At the PBEsol on r2SCAN geometries level, substitutional Y on the Ta site in amorphous Ta4N5 (averaged over sites) (remark: not checked against measurements; a learned potential made the glass; only 2 sites gave a value; sites were chosen for an easy hop of the host's atom) shows a binding energy to a neighbouring Ta vacancy (positive if they attract) of 0.21 eV, a barrier to hop into a neighbouring Ta vacancy of 1.21 eV and an activation energy of the vacancy hop relative to Ta's own (barrier difference less binding) of -0.44 eV.
According to TASK, V_O near the a-Al2O3/a-SiO2 interface (a-Al2O3 side, 5.2 Å from interface 1, site with 4 Al nearest neighbors) (remark: one site in one model; a metastable level in HSE06; a nearby site is lower; a lower state of another sort isn't counted; includes a wider rearrangement of the stack; not converged with the cell's size; a lower structure may be missing; the same calculation in HSE06 missed its lab check) has a transition level above valence band of amorphous Al2O3 (+2/+1) of 4.25 eV.
At the HSE06 ΔSCF on r2SCAN geometries level, substitutional nitrogen on the oxygen site paired with substitutional carbon on the aluminum site (N_{O}–C_{Al}) in α-Al2O3 (charge -2, atom: C with 1 N at 1.22 Å, part of the defect) (remark: such values missed their lab check) shows a core-level C 1s binding-energy shift (relative to C on Al's site at charge +1) of -6.96 eV.
According to CCSD(T)//ωB97X-D3(BJ), the gas-phase reaction e + SiHFBr → SiHF + Br⁺ + 2e (remark: not checked against measurements) has a thermochemical threshold energy at 0 K of 14.27 eV.
According to HSE06 ΔSCF, the mean line of the regular O atoms inside the amorphous SiO2 in a stack of amorphous ZrO2 on amorphous SiO2 (remark: one small model of the interface; includes this model's interface dipole) has a core-level O 1s binding-energy shift (relative to the mean line inside the amorphous ZrO2) of 1.91 eV.
At the DFT (r2SCAN) level, trigonal SiO2 (No. 152) (trigonal α-quartz lattice, stretched along [10-10], other strains unconstrained) shows a strain energy (at 1% tensile strain) of 0.3 meV/atom, a strain energy (at 2.5% tensile strain) of 1.8 meV/atom, a strain energy (at 5% tensile strain) of 7.2 meV/atom, a strain energy (at 7.5% tensile strain) of 16.7 meV/atom, a strain energy (at 8.8% tensile strain) of 23.4 meV/atom and a strain energy (at 10% tensile strain) of 31.7 meV/atom.
At the transition-state theory on rev-vdW-DF2//r2SCAN+rVV10 level, the reaction MoO2Cl2 → MoO2Cl2* (between the inhibitors) at a full inhibitor layer of butanoic acid (bound by nPrCOOH → C4H7O* + O* + ½ H2; 3.9 per nm²) on bare molybdenum(110) (10 Pa gas pressure, 1.54 nm² cell) (remark: not checked against measurements; a lower path may exist; from a constrained structure, not a true saddle; the inhibitors move aside, over an unknown barrier; the top may be a constrained point on the way into the layer; with estimated vibrations) shows a log10 of the net rate per site in s⁻¹, ignoring competing reactions (250 °C) of -0.3, a log10 of the net rate per site in s⁻¹, ignoring competing reactions (400 °C) of -1.4 and a log10 of the net rate per site in s⁻¹, ignoring competing reactions (550 °C) of -3.7.
According to PBE0-D3(BJ)//ωB97X-D3(BJ), gaseous MoEtCl4 (name: tetrachloro(ethyl)molybdenum) (remark: not checked against measurements) has a vertical ionization energy of 8.68 eV, an adiabatic ionization energy (the cation is rearranged) of 7.75 eV, a vertical electron affinity of 3.11 eV, an adiabatic electron affinity of 3.55 eV and an anion vertical detachment energy of 3.72 eV.
According to r2SCAN on r2SCAN+rVV10 geometries, reacted C2H4 (turned into C2H5 (with H from the slab, on Si)) on H-terminated Si(111) (one H per top-layer Si atom) (adsorbed at an areal density of 0.87/nm²) (remark: other products may be lower) has a shift of the vacuum level by the adsorbate (relative to the adsorbate-free surface) of -0.20 eV.
According to detailed balance with unit sticking on r2SCAN+rVV10//rev-vdW-DF2, Ru(0001) with adsorbed (CH3)2NNH2 (remark: the same calculation in rev-vdW-DF2 missed its lab check on binding energies) has a log10 of the desorption rate constant in s⁻¹ (200 °C) of -3.3, a log10 of the desorption rate constant in s⁻¹ (300 °C) of 0.4 and a log10 of the desorption rate constant in s⁻¹ (400 °C) of 2.9.
According to DFT (r2SCAN), wurtzite-type Ga0.75Sc0.25N with charge-balanced vacancy concentrations of 4.17% on the cation sublattice and 4.17% on the N sublattice (unstressed, disorder represented by a single Ga34Sc12N46 quasirandom cell) (remark: not checked against measurements) has a longitudinal sound speed along c at open circuit of 6.97 km/s.
At the HSE06 on r2SCAN geometries level, an O atom (bonded to 1 In, 1 Ga and 1 Zn; to 1 In, 1 Ga and 2 Zn without the defect; 3.30 Å from the defect) at interstitial H (charge +1; as a hydroxyl; nearest metals In at 2.5 Å, Ga at 2.7 Å, In at 2.7 Å, In at 2.9 Å and Ga at 2.9 Å) in amorphous oxide with a metal composition of In:Ga:Zn = 2:1:2 (remark: such values missed their lab check; a learned potential made the glass) shows a quadrupole coupling C_Q of ¹⁷O of 5.07 MHz.